First-principles data

compound & symmetry & system & theory & result \\
\hline
Bi$_{3}$GeS$_{6}$ & R-3, no. 148 & - & HSEsol & calculated energy band gap 0.6 eV \\
Nb$_{3}$Ge$_{2}$ & P4/mbm, no. 127 & (211)-oriented surface & the study of adsorption in HSE06 (starting from r2SCAN's structures) & H adsorption energy (HSE06) -1.21 eV; N adsorption energy (HSE06) -2.24 eV; hydrogen adsorption energy minus nitrogen adsorption energy with the HSE06 hybrid functional 1.04 eV \\